single copper adatom on bare TiN(111) ending in Ti by RPBE (remark: the same calculation in r2SCAN+rVV10 missed its lab check on metal adatoms; the program warned about an electronic state; the slab's magnetism may be an artefact) -> adsorption energy relative to the free atom (negative = bound) -3.096 eV
gas-phase reaction SiCl3N(CH3)2 → CH3NCH2 + SiHCl3 by r2SCAN+rVV10//PBE0-D3(BJ) (remark: not checked against measurements) -> ΔH_rxn at 298 K 172.5 kJ/mol